## Ga4GeSiTe2 (space group I-42m, no. 121), wavelength: 248
HSE06 with independent particles results
HSE06 absorption coefficient at 248 nm: 151.06 per μm
HSE06 high-frequency dielectric constant in the independent-particle approximation: 11.04

## CaBeAsP (space group P21/m), wavelength: 248
HSE06 with independent particles results
HSE06 absorption coefficient at 248 nm: 119.03 per μm
HSE06 high-frequency dielectric constant in the independent-particle approximation: 9.42

## Fe2CoAs2P4 (space group P-1, no. 2), wavelength: 248
HSE06 with independent particles results
HSE06 absorption coefficient at 248 nm: 160.00 per μm
HSE06 high-frequency dielectric constant in the independent-particle approximation: 15.24

## CuGe3SbSe5 (space group P3m1, no. 156), wavelength: 248
HSE06 with independent particles results
HSE06 absorption coefficient at 248 nm: 133.98 per μm
HSE06 high-frequency dielectric constant in the independent-particle approximation: 23.72

## Ga4SiS4 (space group I-4, no. 82), wavelength: 248
HSE06 with independent particles results
HSE06 absorption coefficient at 248 nm: 70.90 per μm
HSE06 high-frequency dielectric constant in the independent-particle approximation: 6.28
Abbe value based on the HSE06 electronic structure: 11.1